First-principles data

4H-SiC (P63mc) with Ge on 2.08% of the C sites (1.0×10²¹ cm⁻³), periodic array of neutral dopants, site beside 4 Si (quasi-cubic), at the undoped r2SCAN lattice, site symmetry 3m, no spin-orbit coupling by HSE06 on r2SCAN geometries (remark: not checked against measurements; another form is close in energy, and other methods may prefer it) → dopant-induced energy shift of the lowest-lying state split from the valence-band edge -0.306 eV, weight of the lowest split VBM level in the spectral function 43 %, energy of the second-lowest VBM-derived level in the doped crystal relative to the undoped VBM 0.351 eV, spectral weight carried by the second-lowest component of the split valence band maximum 52 %
indium-doped silicon (Fd-3m) with a substitutional dopant concentration of 2.3×10²⁰ cm⁻³ (0.463 at.%), without spin-orbit coupling, periodic arrangement of neutral dopant atoms, undoped bulk r2SCAN cell dimensions by TASK on r2SCAN geometries (remark: not checked against measurements) → dopant-induced energy shift of the lowest-lying state split from the valence-band edge -0.376 eV, weight of the lowest split VBM level in the spectral function 12 %, energy of the second-lowest VBM-derived level in the doped crystal relative to the undoped VBM 0.089 eV, spectral weight carried by the second-lowest component of the split valence band maximum 87 %
In-doped 3C-SiC (F-43m) with 3.7% of the Si sites substituted (1.8×10²¹ cm⁻³), without spin-orbit coupling, periodic arrangement of neutral dopant atoms, undoped bulk r2SCAN cell dimensions by r²SCAN (remark: not checked against measurements; its carriers are neither clearly free nor bound; the valence band edge is ill-defined) → energy shift on doping of the lowest component of the split valence band maximum in the minority-spin channel -0.276 eV, spectral weight of the lowest-lying minority-spin level derived from the valence-band edge 53 %, doping-induced energy shift of the second-lowest VBM sublevel, minority spin 0.469 eV, minority-spin spectral weight carried by the second-lowest level arising from the splitting of the valence band maximum (VBM) 42 %
Si3Ge (P-4m2) with a substitutional Al concentration of 1.9×10²⁰/cm³ (1.56% of Ge lattice sites), periodically doped ordered alloy, neutral impurities, r2SCAN cell parameters from before doping, excluding SOC by LAK on r2SCAN geometries (remark: not checked against measurements) → dopant-induced energy shift of the lowest-lying state split from the valence-band edge -0.237 eV, weight of the lowest split VBM level in the spectral function 7 %, energy of the second-lowest VBM-derived level in the doped crystal relative to the undoped VBM 0.047 eV, spectral weight carried by the second-lowest component of the split valence band maximum 92 %
SnO2:Si (P42/mnm, 3.12% of Sn sites, [Si] = 8.6×10²⁰ cm⁻³), without spin-orbit coupling, periodic arrangement of neutral dopant atoms, undoped bulk r2SCAN cell dimensions by HSE06 on r2SCAN geometries (remark: not checked against measurements) → dopant-induced energy shift of the lowest-lying state split from the valence-band edge -0.181 eV, weight of the lowest split VBM level in the spectral function 17 %, energy of the second-lowest VBM-derived level in the doped crystal relative to the undoped VBM 0.128 eV, spectral weight carried by the second-lowest component of the split valence band maximum 80 %
2H-MoS2:As (P63/mmc, 6.25% S-site substitution, [As] = 2.3×10²¹ cm⁻³), bulk layered compound, periodic impurities in the neutral charge state, lattice vectors from r2SCAN+rVV10 before doping, SOC off by HSE06 on r2SCAN+rVV10 geometries (remark: not checked against measurements) → dopant-induced energy shift of the lowest-lying state split from the valence-band edge -0.668 eV, weight of the lowest split VBM level in the spectral function 7 %, energy of the second-lowest VBM-derived level in the doped crystal relative to the undoped VBM 0.328 eV, spectral weight carried by the second-lowest component of the split valence band maximum 89 %
Sn-doped 3C-SiC (F-43m) with 3.12% of the C sites substituted (1.5×10²¹ cm⁻³), without spin-orbit coupling, periodic arrangement of neutral dopant atoms, undoped bulk r2SCAN cell dimensions by LAK on r2SCAN geometries (remark: not checked against measurements; the valence band edge is ill-defined) → dopant-induced energy shift of the lowest-lying state split from the valence-band edge -0.325 eV, weight of the lowest split VBM level in the spectral function 71 %, energy of the second-lowest VBM-derived level in the doped crystal relative to the undoped VBM 1.099 eV, spectral weight carried by the second-lowest component of the split valence band maximum 24 %
B-doped 4H-SiC (P6₃mc, 0.781% of Si sites substituted, 3.8×10²⁰ cm⁻³), periodic supercell, dopant charge state q = 0, h site next to 4 C, undoped r2SCAN cell parameters, site point group 3m, SOC not included by TASK on r2SCAN geometries (remark: not checked against measurements; another form is close in energy, and other methods may prefer it) → dopant-induced energy shift of the lowest-lying state split from the valence-band edge -0.158 eV, weight of the lowest split VBM level in the spectral function 15 %, energy of the second-lowest VBM-derived level in the doped crystal relative to the undoped VBM 0.086 eV, spectral weight carried by the second-lowest component of the split valence band maximum 83 %
ZnO (P63mc) with Si on 1.39% of the Zn sites (5.9×10²⁰ cm⁻³), periodic array of neutral dopants, at the undoped r2SCAN lattice, no spin-orbit coupling by TASK on r2SCAN geometries (remark: not checked against measurements) → dopant-induced energy shift of the lowest-lying state split from the valence-band edge -0.315 eV, weight of the lowest split VBM level in the spectral function 17 %, energy of the second-lowest VBM-derived level in the doped crystal relative to the undoped VBM 0.062 eV, spectral weight carried by the second-lowest component of the split valence band maximum 73 %
heavily nitrogen-doped 3C-SiC (F-43m) with 1.56% silicon-site substitution (7.6×10²⁰ cm⁻³), periodically repeated neutral impurity with 3m point symmetry, at the pure host's r2SCAN lattice constants, SOC not included by LAK on r2SCAN geometries (remark: not checked against measurements) → energy shift on doping of the lowest component of the split valence band maximum in the minority-spin channel -0.192 eV, spectral weight of the lowest-lying minority-spin level derived from the valence-band edge 19 %, doping-induced energy shift of the second-lowest VBM sublevel, minority spin -0.002 eV, minority-spin spectral weight carried by the second-lowest level arising from the splitting of the valence band maximum (VBM) 65 %, shift on doping of the third-lowest level into which the valence band edge splits (minority spin) 0.573 eV, spectral weight of the third-lowest level into which the valence band edge splits (minority spin) 13 %
heavily doped InGaZnO4 (R3m) in which 3.1×10²¹ hydrogen atoms per cm³ replace 6.25% of the oxygen atoms, crystal with Ga and Zn in separate layers, periodic array of neutral dopants, site beside 1 Ga and 3 Zn, at the undoped r2SCAN lattice, no spin-orbit coupling by r²SCAN (remark: not checked against measurements) → dopant-induced energy shift of the lowest-lying state split from the valence-band edge -0.300 eV, weight of the lowest split VBM level in the spectral function 57 %, energy of the second-lowest VBM-derived level in the doped crystal relative to the undoped VBM 5.552 eV, spectral weight carried by the second-lowest component of the split valence band maximum 7 %
heavily cadmium-doped GaN (P63mc, 2.78% of the gallium replaced, 1.2×10²¹ dopant atoms/cm³), without spin-orbit coupling, periodic arrangement of neutral dopant atoms, undoped bulk r2SCAN cell dimensions by LAK on r2SCAN geometries (remark: not checked against measurements; its carriers are neither clearly free nor bound; the valence band edge is ill-defined) → energy shift on doping of the lowest component of the split valence band maximum in the minority-spin channel -0.176 eV, spectral weight of the lowest-lying minority-spin level derived from the valence-band edge 46 %, doping-induced energy shift of the second-lowest VBM sublevel, minority spin 0.307 eV, minority-spin spectral weight carried by the second-lowest level arising from the splitting of the valence band maximum (VBM) 50 %